Calculated properties

| Crystal | Symmetry | Case | Theory | net spin moment [μB per atom] |
|---|---|---|---|---|
| LiFe2CuO6 | R32, No. 155 | lattice fixed to that of LiOs2CuO6 | AM05 | 0.57 |
| CuCo4Ni3 | P-4m2 | - | WC | 1.02 |